First-principles data

1. Si(100)-(2×1), with one H on each dimer atom, then modified (H replaced by I: 6.8 per nm²), recoil ejection of SiI from the surface, kick along the outward normal to the group SiI as a whole, which has 3 Si-Si bonds to the surface and whose Si lies 2.45 Å below the highest atom, 1.18 nm² cell at 0 K, one trajectory after a recoil of 27.43 eV, the departing fragment being the kicked atoms with any ligands that hung on them, less any that have broken away: r2SCAN molecular dynamics force pulling the departing fragment back (at 67.3 fs) 1.28 eV/Å, force pulling the departing fragment back (at 77.73 fs) 1.08 eV/Å, force pulling the departing fragment back (at 88.36 fs) 0.89 eV/Å, force pulling the departing fragment back (at 134.21 fs) -0.25 eV/Å, force pulling the departing fragment back (at 147.35 fs) -0.23 eV/Å
2. monoclinic HfO2(-111), starting from the bare surface, with 2 F put in place of O at 5.3 per nm², recoil ejection of HfF4 from the surface, kick along the outward normal to the group HfF4 as a whole with ligands that it shared with its neighbours, which has 3 Hf-O, 1 Hf-F and 4 F-Hf bonds to the surface and whose Hf lies 1.86 Å below the highest atom, 1.31 nm² cell at 0 K, one trajectory after a recoil of 15.76 eV, the departing fragment being the kicked atoms with any ligands that hung on them, less any that have broken away: r2SCAN molecular dynamics (remark: may be off, as the trajectory didn't conserve energy well) force pulling the departing fragment back (at 15.62 fs) 6.63 eV/Å, force pulling the departing fragment back (at 34.13 fs) 6.52 eV/Å, force pulling the departing fragment back (at 52.71 fs) 5.48 eV/Å, force pulling the departing fragment back (at 76.64 fs) 2.93 eV/Å, force pulling the departing fragment back (at 103.64 fs) 0.34 eV/Å, force pulling the departing fragment back (at 133.47 fs) 2.46 eV/Å